First-principles data

r2SCAN gives K2AgCuF6 [Fm-3m, #225] an electron effective mass of 1.00 mₑ. r2SCAN+rVV10 predicts that KAgScCl6 [C2, #5] has an electron effective mass of 15.00 mₑ. r2SCAN+rVV10 predicts that NaSbF4 [P21/c] has an electron effective mass of 1.30 mₑ. r2SCAN+rVV10 gives KSb [P21/c, #14] an electron effective mass of 0.51 mₑ.